Simulation summary

Task: estimate the r²SCAN+U result for BiNiRhO6 (P42nm, no. 102).
Answer: number of 6s electrons per bismuth atom in filled states 1.1, occupied Bi 6s band center relative to the valence band maximum -9.10 eV, number of 6p electrons per bismuth atom in filled states 1.1, occupied Bi 6p band center relative to the valence band maximum -4.60 eV, number of 3d electrons per nickel atom in filled states 8.1 and occupied Ni 3d band center relative to the valence band maximum -2.69 eV

Q: What does r²SCAN+rVV10 give for GdNHBr (P63mc, no. 186)?
A: The in-plane (ab) electron effective mass is 22 m_0.

Task: estimate the HSE06 result for SrV2O6 (C2/m, no. 12).
Answer: calculated bandgap 4.00 eV

Task: estimate the r2SCAN result for CaCrO4 (I41/a, no. 88).
Answer: number of 3d electrons per chromium atom in filled states 3.9, occupied Cr 3d band center relative to the valence band maximum -3.83 eV, number of 2p electrons per oxygen atom in filled states 4.8 and occupied O 2p band center relative to the valence band maximum -2.21 eV